{"formula": "trigonal Hf2ZrS6", "sg": "No. 162", "xc": "rev-vdW-DF2", "highest zone-centre vibration of the computed cell [cm⁻¹]": 324.2, "energy of mixing from HfS2 and ZrS2 in the P-3m1 structure [meV/atom]": 0.568}
{"formula": "FeCoNiPt", "sg": "Pmmm", "xc": "PET-OMat-S (machine-learned potential)", "highest zone-centre vibration of the computed cell [cm⁻¹]": 272.1, "energy of mixing from FeCoNi2 and FeCoPt2 in the P4/mmm structure [meV/atom]": -24.38}
{"formula": "ThCr2Si2-type GdIr2Si2", "case": "(001) biaxial strain, ε = +2%", "xc": "PET-OMat-S (machine-learned potential)", "highest zone-centre vibration of the computed cell [cm⁻¹]": 460.6, "energy relative to the unstrained cell [meV/atom]": 13.89, "mean in-plane stress, positive in tension [GPa]": 6.364}
{"formula": "orthorhombic Ag2ZnSiS2Te2", "sg": "No. 42", "xc": "DFT-r2SCAN", "highest zone-centre vibration of the computed cell [cm⁻¹]": 430.6}
{"formula": "trigonal antimony selenobromide", "sg": "No. 156", "xc": "rVV10", "highest zone-centre vibration of the computed cell [cm⁻¹]": 199.1}
{"formula": "La4NiPt3Bi4", "sg": "P-43m", "xc": "DFT-r2SCAN", "highest zone-centre vibration of the computed cell [cm⁻¹]": 151.9, "energy of mixing from LaNiBi and LaPtBi in the F-43m structure [meV/atom]": 7.465}
{"formula": "rhombohedral Mg2Sc3AlO8", "sg": "No. 166", "xc": "DFT-r2SCAN", "highest zone-centre vibration of the computed cell [cm⁻¹]": 667.5, "energy of mixing from MgAl2O4 and MgSc2O4 in the Fd-3m structure [meV/atom]": 42.78}
{"formula": "InGaSbAs", "sg": "Cc", "xc": "PET-MAD-S 1.6 (machine-learned potential)", "highest zone-centre vibration of the computed cell [cm⁻¹]": 240.3, "energy of mixing from InGaAs2 and InGaSb2 in the I-42d structure [meV/atom]": 14.75}
{"formula": "cubic Ba2TlTaO6", "sg": "No. 225", "xc": "DFT-r2SCAN", "highest zone-centre vibration of the computed cell [cm⁻¹]": 806.7}
{"formula": "In2AlGaSe4", "sg": "C2", "xc": "GAM", "remark": "doubtful: it relaxed to a cell whose proportions differ from the given one's by over 8%", "highest zone-centre vibration of the computed cell [cm⁻¹]": 339.6}
{"formula": "tetragonal V4WRu", "sg": "No. 123", "xc": "PET-OMat-S (machine-learned potential)", "highest zone-centre vibration of the computed cell [cm⁻¹]": 326.4}
{"formula": "Li2Zn3Al", "sg": "R-3m", "xc": "MACE-MPA-0 (machine-learned potential)", "highest zone-centre vibration of the computed cell [cm⁻¹]": 329.6}
{"formula": "monoclinic ordered Hf0.5Zr0.5Br4", "sg": "No. 3", "xc": "HSE06+D3", "highest zone-centre vibration of the computed cell [cm⁻¹]": 285.2, "energy of mixing from ZrBr4 and HfBr4 in the P2/c structure [meV/atom]": 0.106}
{"formula": "monoclinic Y3CuO6", "sg": "No. 10", "xc": "SevenNet-0 (machine-learned potential)", "highest zone-centre vibration of the computed cell [cm⁻¹]": 597.5}
{"formula": "monoclinic CuHg2AlSe3S", "sg": "No. 8", "xc": "DFT-r2SCAN", "highest zone-centre vibration of the computed cell [cm⁻¹]": 392.3, "energy of mixing from CuHg2AlS4 and CuHg2AlSe4 in the I-42m structure [meV/atom]": 2.408}
{"formula": "rhombohedral ZnSeSC2O6F6", "sg": "No. 146", "xc": "r²SCAN+D3(BJ)", "highest zone-centre vibration of the computed cell [cm⁻¹]": 1215, "energy of mixing from ZnS2C2O6F6 and ZnSe2C2O6F6 in the R-3 structure [meV/atom]": 1.249}
{"formula": "tetragonal HfZrIr2As2", "sg": "No. 115", "xc": "optB88-vdW", "highest zone-centre vibration of the computed cell [cm⁻¹]": 236.3}
{"formula": "monoclinic TaAu5", "sg": "No. 10", "xc": "PET-OMat-S (machine-learned potential)", "highest zone-centre vibration of the computed cell [cm⁻¹]": 144.4}
{"formula": "monoclinic BaCd3Sn2O8", "sg": "No. 6", "xc": "DFT-r2SCAN", "highest zone-centre vibration of the computed cell [cm⁻¹]": 601.6, "energy of mixing from Ba2SnO4 and Cd2SnO4 in the Pbam structure [meV/atom]": 31.11}
{"formula": "cubic ordered CdTe0.75S0.25", "sg": "No. 215", "xc": "DFT-PBEsol", "highest zone-centre vibration of the computed cell [cm⁻¹]": 238.2, "energy of mixing from CdTe and CdS in the F-43m structure [meV/atom]": 26.19}
{"formula": "triclinic ordered Si0.5Sn0.125Ge0.375", "sg": "No. 1", "xc": "DFT-r2SCAN", "highest zone-centre vibration of the computed cell [cm⁻¹]": 488.1, "energy of mixing from SiGe and SiSn in the C2/c structure [meV/atom]": 17.16}
{"formula": "monoclinic ZrTi2Pt3GeSi2", "sg": "No. 8", "xc": "DFT-HSE06", "highest zone-centre vibration of the computed cell [cm⁻¹]": 361.8, "energy of mixing from Ti3Pt3GeSi2 and Zr3Pt3GeSi2 in the Imm2 structure [meV/atom]": 11.96}
{"formula": "In2GaAs2Sb", "sg": "P1", "xc": "DFT-PBEsol", "remark": "doubtful: it relaxed to a cell whose proportions differ from the given one's by over 8%", "highest zone-centre vibration of the computed cell [cm⁻¹]": 243.5}
{"formula": "tetragonal SrMgAuGe2", "sg": "No. 119", "xc": "PET-OMat-S (machine-learned potential)", "highest zone-centre vibration of the computed cell [cm⁻¹]": 255.6}
{"formula": "Ca3SSe2", "sg": "Immm", "xc": "DFT-r2SCAN", "highest zone-centre vibration of the computed cell [cm⁻¹]": 264.9}
{"formula": "fluorite-type strontium bromide", "xc": "DFT-r2SCAN", "highest zone-centre vibration of the computed cell [cm⁻¹]": 136.6}
{"formula": "rhombohedral GdRbS2", "sg": "No. 166", "xc": "DFT-PBEsol", "highest zone-centre vibration of the computed cell [cm⁻¹]": 260.7, "largest spin moment on one atom [μB]": 6.928}
{"formula": "SnPbO3", "sg": "R3", "xc": "DFT-PBEsol", "highest zone-centre vibration of the computed cell [cm⁻¹]": 588.0}
{"formula": "GaAlSeS", "sg": "P3m1", "xc": "HSE06+D3(BJ)", "highest zone-centre vibration of the computed cell [cm⁻¹]": 448.6}
{"formula": "KGaTe2", "sg": "I4/mcm", "xc": "DFT-PBEsol", "highest zone-centre vibration of the computed cell [cm⁻¹]": 222.7}
{"formula": "Sc3GaO6", "sg": "R-3", "xc": "r²SCAN+D3(BJ)", "highest zone-centre vibration of the computed cell [cm⁻¹]": 701.5}
{"formula": "orthorhombic ordered W2Al0.5Ga0.5", "sg": "No. 65", "xc": "DFT-r2SCAN", "highest zone-centre vibration of the computed cell [cm⁻¹]": 352.1, "energy of mixing from W2Al and W2Ga in the I4/mmm structure [meV/atom]": 2.987}